formula & symmetry & system & functional & remark & activation energy for migration in three dimensions [eV] & transition-state solution energy of Ti, highest saddle, vs. elemental bulk Ti [eV] \\
\hline
cubic tungsten mononitride & Pm$\bar{3}$m, cubic & titanium hopping between interstitial positions & r2SCAN & not checked against measurements; a lower path may be missing & 6.30 & 3.70 \\